Simulation summary

At the rev-vdW-DF2 level, the reaction Ru(PhEt)(chd)* + O* → Ru(cyclo[CH2CHCHCHCHCH])(PhEt)* + OH* on Ru(10-15) precovered with 5.9 O per nm² (1.69 nm² cell, PhEt: ethylbenzene, chd: 1,3-cyclohexadiene) (remark: this method missed its lab check on clean surfaces' barriers; the barrier may be far too high, as the path may not begin at the reactant's lowest pose; the layer rearranges into a higher form than its reference, and a lower one may exist; the search may have missed a lower arrangement of the layer; a lower path, on which other bonds change too, may exist; the clean surface was searched harder than the layer; only an estimate, as no saddle converged; the clean surface's cell may differ in width) shows a difference in gas-referenced transition-state energy between the covered and clean surfaces (covered − clean) of 2.87 eV.
At the optB88-vdW//rev-vdW-DF2 level, the reaction Rh(EtCp)(cod)* → Rh(cod)* + (EtCp)* on Rh(111) precovered with 5.7 NH per nm² (1.57 nm² cell, cod: 1,5-cyclooctadiene) (remark: the same calculation in rev-vdW-DF2 missed its lab check on clean surfaces' barriers; the clean surface's value is doubtful; the saddle is mainly another motion than the bond's breaking; it binds differently on the clean surface) shows a difference in gas-referenced transition-state energy between the covered and clean surfaces (covered − clean) of 1.01 eV.
At the r2SCAN+rVV10//rev-vdW-DF2 level, the reaction CH3* → CH2* + H* on Al-terminated γ-TiAl(110) precovered with 10.2 CH3 per nm² (1.37 nm² cell) (remark: the same calculation in rev-vdW-DF2 missed its lab check on clean surfaces' barriers; the layer has a lower arrangement that the search missed; the surface itself rearranges; counts from the reactant's rearranged layer; the top may be too high, as its layer is in a higher form than the reactant's; may include a further rebuilding of the surface; the slab's lower magnetic state isn't used) shows a difference in gas-referenced transition-state energy between the covered and clean surfaces (covered − clean) of -0.13 eV.
At the optB88-vdW//rev-vdW-DF2 level, the reaction Si2H6* → 2 SiH3* on Ni-terminated δ-Ni2Si(100) (axes b < a < c) precovered with 2.9 PF3 per nm² (1.05 nm² cell) (remark: the same calculation in rev-vdW-DF2 missed its lab check on clean surfaces' barriers; the barrier may be too high, as the path starts above the reactants' lowest state; the saddle has no imaginary mode on a rigid slab; the layer rearranges into a higher form than its reference, and a lower one may exist; the barrier may be too low, as DFT didn't follow the whole path; the clean surface was searched harder than the layer; an earlier saddle may be higher) shows a difference in gas-referenced transition-state energy between the covered and clean surfaces (covered − clean) of 0.36 eV.
At the r2SCAN+rVV10//rev-vdW-DF2 level, the reaction Si2H6* + F* → SiH3SiH2* + HF* on Ru/Si-terminated CsCl-type RuSi(110) precovered with 12.3 F per nm² (0.97 nm² cell) (remark: the same calculation in rev-vdW-DF2 missed its lab check on clean surfaces' barriers; the layer has a lower arrangement that the search missed; the surface itself rearranges; the layer rearranges into a lower form than its reference; may include a further rebuilding of the surface; only an estimate, as no saddle converged; it binds differently on the clean surface) shows a difference in gas-referenced transition-state energy between the covered and clean surfaces (covered − clean) of 2.62 eV.
According to rev-vdW-DF2, the reaction CoCp2* → Co(Cp)* + (Cp)* on Co/Si-terminated CoSi(100) precovered with 14.1 Si per nm² (1.56 nm² cell) (remark: this method missed its lab check on clean surfaces' barriers; the clean surface's value is doubtful; DFT didn't follow the whole path; it binds differently on the clean surface) has a difference in gas-referenced transition-state energy between the covered and clean surfaces (covered − clean) of 0.26 eV.
According to r2SCAN+rVV10//rev-vdW-DF2, the elementary step MoCl₄* + Al* ⟶ MoCl₃* + AlCl* on Al-precovered Mo(321) at 5.4 Al per nm² (1.11 nm² cell) (remark: the same calculation in rev-vdW-DF2 missed its lab check on clean surfaces' barriers; the clean surface was searched harder than the layer; only an estimate, as no saddle converged) has a difference in gas-referenced transition-state energy between the covered and clean surfaces (covered − clean) of 2.21 eV.
According to RPBE//rev-vdW-DF2, the transfer of one hydrogen atom from Si₂H₆* to the surface, leaving SiH₃SiH₂*, on NiSi(111) (Ni/Si-terminated, 8.6 preadsorbed CO/nm²) (1.16 nm² cell) (remark: the surface itself rearranges; the layer rearranges into a higher form than its reference, and a lower one may exist; it binds differently on the clean surface; the clean surface's value is doubtful) has a difference in gas-referenced transition-state energy between the covered and clean surfaces (covered − clean) of 1.57 eV.